Within DFT-r2SCAN, Sn incorporated on the In sublattice (Sn$_{\mathrm{In}}$) in Pt$_{8}$In$_{2}$As [P4/mmm] (1 in 8) is found to have a density of states within about 0.4 eV of the Fermi level of 0.413 states/eV per atom.